{"compound": "C2H2(ads) → 2 CH(ads) on W(110)", "method": "harmonic transition-state theory on rev-vdW-DF2", "remark": "this method missed its lab check on barriers", "log10 k_fwd (s⁻¹) at 200 °C": 2.3, "log10 k_fwd (s⁻¹) at 300 °C": 4.3, "log10 k_fwd (s⁻¹) at 400 °C": 5.6, "log10 of the backward rate constant in site⁻¹ s⁻¹ at 300 °C and unit coverages": 1.4, "log10 of the fraction of gas-phase collisions with the surface that lead to reaction at 300 °C": 0.0}